When a single Ir interstitial in bond-switching amorphous SiO2 of ordinary density (charge state 0, averaged over the lowest-energy site in each cell) is calculated with r2SCAN (remark: this method missed its lab check; the glass is a bond-switching model), the separation of the iridium atom from its closest neighbor is 1.90 Å.
When an excess Ir atom in non-crystalline Ta2O5 (charge state -1, averaged over the lowest-energy site in each cell) is calculated with r2SCAN (remark: this method missed its lab check; a learned potential made the glass), the separation of the iridium atom from its closest neighbor is 2.01 Å.